Computed values

Calculations on a Zn atom (bonded to 4 O; to 5 O without the defect; 2.50 Å from the defect) at an O vacancy (charge 0; the missing O was bonded to 1 In, 1 Ga and 2 Zn; nearest metals Ga at 1.8 Å, In at 2.3 Å, Zn at 2.5 Å, Zn at 2.5 Å and Zn at 3.2 Å) in amorphous-phase InGaZnO4 with HSE06 on r2SCAN geometries (remark: such values missed their lab check; a learned potential made the glass) yield a ⁶⁷Zn C_Q of 26.7 MHz.